zinc-blende SiC, Ta dopant on a Si site, charge state +1 by r2SCAN → on-site force constant of Ta (in any direction) 34.2 eV/Å²
beta-Si3N4, Ta dopant on a Si site, charge state +1 by HSE06 (remark: its small supercell probably lowers the symmetry) → on-site force constant of Ta (softest direction) 37.2 eV/Å², on-site force constant of Ta (intermediate direction) 45.6 eV/Å², on-site force constant of Ta (stiffest direction) 54.3 eV/Å²
c-BP, Ta dopant on a B site, neutral charge state, spin magnetic moment 2 μB by r2SCAN → on-site force constant of Ta (in any direction) 26.0 eV/Å²
zinc-blende AlAs [F-43m], Ta dopant on an Al site, neutral charge state, spin magnetic moment 2 μB by PBEsol → on-site force constant of Ta (in any direction) 14.7 eV/Å²